| Formula | Symmetry | System | Functional | Remark | Result |
|---|---|---|---|---|---|
| Ca_i in amorphous Si2N2O | - | in charge state 0, mean value across supercells | PBEsol on r2SCAN geometries | not checked against measurements; a learned potential made the glass; the guest binds to a flaw of the glass in some cells; a lower path may be missing; the glass settles at the lowest site, which raises the barrier | diffusion barrier for 10 Å of travel starting at the global-minimum site 3.27 eV |
| gas-phase dissociation Pt(CO)3(py)⁻ (in loosely held pieces) → Pt(CO)3⁻ + pyridine | - | py: pyridine | ωB97M-V//ωB97X-D3(BJ) | not checked against measurements | 0 K dissociation energy 0.32 eV |
| ordered Ga0.75Al0.25P | P-43m, no. 215 | Cr replacing Ga (Cr_Ga), ordered alloy | HSE06 | - | nearest-neighbour Cr–P distance, charge state -2 2.41 angstrom; distance of the Cr atom from the lattice site, charge -2 0.00 angstrom |
| diffusion of the pair of substitutional C and a vacancy on N sites along the Σ5 (210)[001] symmetric tilt grain boundary in rock-salt TiN | - | - | PBEsol | not checked against measurements | migration barrier along [001] 3.12 eV; migration barrier along [1-20] 3.48 eV; minimum migration barrier over directions, relative to the bulk value -1.30 eV; migration barrier in the easiest direction minus the bulk's, plus the segregation energy -1.33 eV |